With DFT (LDA), we obtain for Ta2WMoS8 (P3m1) a near-Fermi-level density of states (DOS, window half-width ≈ 0.4 eV) of 0.334 states/eV per atom.
With hybrid DFT (HSE06), we obtain for PdNi₅Se₈ (F-43m) a near-Fermi-level density of states (DOS, window half-width ≈ 0.4 eV) of 0.385 states/eV per atom.